DFT results

We ran PBEsol on TaNbCSi (space group R3m) and found that its density of states N(E) averaged over approximately E_F ± 0.2 eV is 0.670 states/eV per atom and its mean magnitude of the group velocity on the Fermi surface is 5.027 10⁵ m/s. When Zr2NC (space group R-3m) is calculated with LDA, the density of states N(E) averaged over approximately E_F ± 0.2 eV is 0.248 states/eV per atom and the mean magnitude of the group velocity on the Fermi surface is 8.231 10⁵ m/s. We ran r2SCAN on LaPd2 (space group P6/mmm) (-1% biaxial strain parallel to (0001)) and found that its density of states N(E) averaged over approximately E_F ± 0.2 eV is 0.563 states/eV per atom and its mean magnitude of the group velocity on the Fermi surface is 4.542 10⁵ m/s. We ran LDA on collapsed tetragonal LaFe2As2 and found that its density of states N(E) averaged over approximately E_F ± 0.2 eV is 0.735 states/eV per atom. When ZrVH3 (space group Cmcm) is calculated with PBE, the density of states N(E) averaged over approximately E_F ± 0.2 eV is 0.522 states/eV per atom, the spin polarization near the Fermi level is 23.54 % and the maximum local spin moment is 0.504 Bohr magnetons. When WTiSi2 (space group P-6m2) is calculated with PW91, the density of states N(E) averaged over approximately E_F ± 0.2 eV is 0.470 states/eV per atom and the mean magnitude of the group velocity on the Fermi surface is 4.324 10⁵ m/s. When NaCl-type scandium antimonide is calculated with r2SCAN, the density of states N(E) averaged over approximately E_F ± 0.2 eV is 0.144 states/eV per atom. We ran LDA on CuIn2GeO6 (space group P-6m2) and found that its density of states N(E) averaged over approximately E_F ± 0.2 eV is 0.509 states/eV per atom and its maximum local spin moment is 0.000 Bohr magnetons.